compound & case & functional & remark & adiabatic ionization energy (AIE) [eV] \\
\hline
gaseous AlEt2 & name: diethylaluminium & CCSD(T)//ωB97X-D3(BJ) & - & 6.07 \\
gaseous HfF3(thf) & name: trifluoro(tetrahydrofuran)hafnium & ωB97M-V//ωB97X-D3(BJ) & not checked against measurements & 5.31 \\
gaseous ZnMe(nPr) & name: methyl(propyl)zinc & r2SCAN-D4//ωB97X-D3(BJ) & not checked against measurements & 8.12 \\
gaseous GeH2(OSiMe3) & name: dihydrido(trimethylsiloxo)germanium & ωB97M-V//ωB97X-D3(BJ) & not checked against measurements & 6.99 \\